DFT results

Task: estimate the HSE06 result for carbon replacing oxygen paired with tin replacing silicon (C_O–Sn_Si) in low quartz (silicon(IV) oxide) (charge -1, spin 1/2, about C1 symmetry, nucleus: Sn with 3 O at 1.96 Å and 1 C at 2.02 Å, part of the defect, 2.02 Å from the atom with the most spin).
Answer: spin-up minus spin-down electron count in the atom's Voronoi cell 0.026 electrons, s-projected spin magnetization within the atom's PAW sphere -0.013 electrons, integrated p spin density inside the atomic PAW sphere 0.005 electrons, N_d↑ − N_d↓ in the atom's PAW sphere 0.024 electrons and f-electron spin density integrated over the atomic PAW sphere 0.007 electrons

Task: estimate the PBEsol result for Sn-doped rutile TiO2 (1 Sn replacing Ti in 8 formula units) ((110) film clamped to the lattice of IrO2, space group P1, the ideal rutile cell's axes a ≤ b, single domain at 0 K and fixed strain) (remark: the same calculation in r2SCAN+rVV10 missed its lab check; seems to include a switch that may be irreversible; the cell is polar, so this may be a frozen ferroelectric's response; undoped rutile TiO2 comes out much too soft).
Answer: out-of-plane ε_r between E = −1 and +1 MV/cm 241, out-of-plane induced polarization at 1 MV/cm (stiffer sense) 8.56 μC/cm2 and capacitive energy density at 1 MV/cm (E ⊥ film plane, stiffer bias direction) 4.41 J/cm³

Task: estimate the ωB97M-V/SMD//B3LYP-D4 result for the breaking of the Ge-O bond in a cluster model of SiGe, GeH2(SiH3)-OH, on reaction with H3PO4 in the aqueous phase (3 further explicit waters, etchant at 1 mol/L, associative path) (remark: this method missed its lab check).
Answer: overall free-energy barrier ΔG‡ (25 °C, largest climb from the reactants or any earlier minimum) 46.4 kJ mol⁻¹, log10(k_Eyring/s⁻¹) per bond at 25 °C with 1 mol/L etchant 4.7 and log10 of the dilute-limit bimolecular TST rate constant per bond in M⁻¹ s⁻¹ at 25 °C 4.7

Task: estimate the HSE06 result for interstitial carbon (C_i) in beta-carborundum (3C polytype, charge 0, spin 1, about D2d symmetry, nucleus: Si with 4 C at 1.78 to 1.89 Å, 1.78 Å from the atom with the most spin, mean of 4 alike) (remark: the isotropic part lacks core polarization).
Answer: ²⁹Si Fermi contact term -47.8 MHz and silicon-29 dipolar hyperfine coupling constant (A∥ − A_iso)/2 -4.18 MHz

Task: estimate the HSE06-D3(BJ)//r2SCAN+rVV10 result for the reaction N-H* + MoO2(acac)2 → N-MoO2(acac)* + Hacac (MoO2(acac)2 = bis(acetylacetonato)dioxomolybdenum) at a full inhibitor layer of acetic acid (bound by AcOH + NH2* → C2H3O2* + NH3; 4.3 per nm²), less one molecule per cell, on amorphous Si3N4, surface groups: 4.3 NH2/nm² + 4.3 NH/nm² (1.16 nm² cell) (remark: not checked against measurements; crowded by its periodic images; its edge-sharing tetrahedra may be unusually reactive; one patch of a glass that a learned potential made; the slab has a lower form).
Answer: activation energy from the adsorbed state 1.60 eV

Q: What does r2SCAN give for nitrogen replacing oxygen paired with silicon replacing indium (N_O–Si_In) in c-diindium trioxide (charge +3, C1 symmetry, atom: the defect's N, with 1 O and 1 Si as neighbours)?
A: The largest eigenvalue of the on-site force-constant matrix (all other atoms held fixed) is 35.2 eV/Å², the on-site IFC (intermediate axis, other atoms fixed) is 19.5 eV/Å² and the smallest eigenvalue of the on-site force-constant matrix with all other atoms held fixed is 3.68 eV/Å².

Task: estimate the HSE06 on r2SCAN geometries result for Al interstitial at the Lomer dislocation in elemental silicon (Si) [#227] (Burgers vector 1/2⟨110⟩, line along ⟨110⟩, glide plane (001), core structure: 5/7 ring, one defect per 15.4 Å of line) (remark: not checked against measurements; the crystal between the cell's cores is strongly sheared).
Answer: thermodynamically stable defect charge state at the core, midgap Fermi level -1 e, ground-state charge of the defect in bulk material away from the dislocation, E_F at the middle of the band gap 1 e, (+1/-1) transition level above the bulk valence band maximum for the defect at the dislocation core 0.48 eV and ε(+2/+1) − E_VBM in the bulk 0.22 eV

Q: What does r2SCAN give for an O vacancy near the interface of amorphous HfO2 on amorphous Al2O3 (0.3 Å into the amorphous Al2O3 from interface 2, at a site bonded to 1 Al + 2 Hf) (remark: one site in one model; one charge is only metastable; the glass itself may hold the carrier; the defect moves or rebonds away from this site; not converged with the cell's size; a lower structure may be missing; the same calculation in HSE06 missed its lab check)?
A: The E_t − E_v (+2/+1), a-HfO2 is 5.33 eV.

Q: What does B3LYP-D4/C-PCM with no outer waters give for the dication [Cr(C2H4NO2)(H2O)4]²⁺ in water (octahedral, quartet, ligand bound by 1 amine N and 1 carboxyl O; ligand, in any protonation state: glycinate)?
A: The chromium–carboxyl oxygen bond length is 1.916 Å, the d(Cr–N_amine) is 2.051 Å, the shortest bond distance between chromium and an aqua ligand is 2.011 Å and the greatest chromium–oxygen bond length to an aqua ligand is 2.037 Å.

Task: estimate the rev-vdW-DF2 result for the reaction Ir(CH3CH(CH2)CH3)(CO)3* → Ir(CO)3* + CH3CH(CH2)CH3* on Al/Ir-terminated IrAl(110) (remark: this method missed its lab check; a lower path, on which other bonds change too, may exist).
Answer: activation energy from the adsorbed reactant 1.37 eV

Task: estimate the transition-state theory on optB88-vdW//r2SCAN+rVV10 result for tetrakis(ethylmethylamido)hafnium adsorbed on a full inhibitor layer of butanethiol (bound by BuSH → C4H9S* + ½ H2; 5.7 per nm²), less one molecule per cell, on clean Ru(0001) surface (1.57 nm² cell) (remark: not checked against measurements; with estimated vibrations).
Answer: log10[k_des,mol (s⁻¹)] at 150 °C 9.7 and log10[k_des,mol (s⁻¹)] at 250 °C 11.8

Q: What does rev-vdW-DF2//r2SCAN+rVV10 give for the reaction MoO2Cl2 → MoO2Cl* + Cl* (dissociative adsorption) on clean Cu(111) (0.88 nm² cell) (remark: not checked against measurements)?
A: The precursor-state adsorption energy before reaction (negative = bound) is -0.87 eV, the overall reaction energy, from the separated reactants to the product is -1.16 eV and the reaction energy ΔE, separated reactants → product, at the most favorable site found is -1.23 eV.

Task: estimate the r2SCAN-D4//ωB97X-D3(BJ) result for the protonolysis reaction ZrF4(g) + HCOOH(g) → Zr(HCOO)F3(g) + HF(g) (remark: the same calculation in ωB97M-V missed its lab check on transition metals' reaction enthalpies).
Answer: enthalpy of reaction at 298 K 18.3 kJ mol⁻¹

Task: estimate the r2SCAN on HSE06 geometries result for interstitial O in HfO2 [Pca21] (charge -1, spin 1/2, about C1 symmetry, nucleus: O with 3 Hf at 2.03 to 2.18 Å, 2.37 Å from the atom with the most spin) (remark: this charge is never the stable one; the electron may be partly the host's own).
Answer: e²qQ/h for ¹⁷O 1.09 MHz and spin-up minus spin-down electron count in the atom's Voronoi cell 0.018 electrons

Task: estimate the RPBE//rev-vdW-DF2 result for CH2CCCHCHCHCO adsorbed on Rh(211) (remark: the same calculation in rev-vdW-DF2 missed its lab check).
Answer: formation energy E_f with respect to gaseous CH4, H2O and H2 9.34 eV

Task: estimate the rev-vdW-DF2 result for transfer of one Cl atom from adsorbed cyclo[CH(SiCl)CHCHCHCH] to the surface, giving cyclo[CH(Si)CHCHCHCH]*, on the silicon-terminated (110) facet of Mo3Si (remark: this method missed its lab check).
Answer: activation energy from the adsorbed reactant 0.62 eV